We ran HSE06 on C₅H₁₃ClN₂O₂S in P2₁/m, No. 11 and found that its calculated minimum vertical gap between the valence and conduction bands is 6.88 eV and its calculated energy gap including spin-orbit interaction is 6.88 eV.